First-principles data

| compound | space group | system | method | distance from Pb to O (the 6 nearest O) [Å] | stretching force constant between Pb and O (the 6 nearest O) [eV/Å²] |
|---|---|---|---|---|---|
| MgO | Fm-3m | Pb on Mg's site, neutral | DFT-PBEsol | 2.31 | 5.6 |